Computed values

[harmonic transition-state theory on rev-vdW-DF2] CO dissociation (CO* → C* + O*) on Mo(110) with atomic carbon preadsorbed at 8.9 nm⁻², in-plane cell area 1.12 nm² (remark: this method missed its lab check on clean surfaces' barriers; the surface itself rearranges; the layer rearranges into a higher form than its reference, and a lower one may exist; the layer has a lower arrangement that the search missed; may include a further rebuilding of the surface): log10 of the forward rate constant in s⁻¹ (200 °C) = 5.1, log10 of the forward rate constant in s⁻¹ (300 °C) = 6.5, log10 of the forward rate constant in s⁻¹ (400 °C) = 7.4, log10 of the backward rate constant in s⁻¹ (300 °C, per site at unit coverages) = -7.8
[harmonic transition-state theory on r2SCAN+rVV10//rev-vdW-DF2] reaction MeCpH* → (MeCp)* + H* on Ru(0001), MeCpH: 1-methylcyclopentadiene (remark: the same calculation in rev-vdW-DF2 missed its lab check on barriers): log10 of the forward rate constant in s⁻¹ (200 °C) = 11.5, log10 of the forward rate constant in s⁻¹ (300 °C) = 11.9, log10 of the forward rate constant in s⁻¹ (400 °C) = 12.1, log10 of the backward rate constant in s⁻¹ (300 °C, per site at unit coverages) = 4.0, log10 of the reaction probability per collision from the gas (300 °C) = 0.0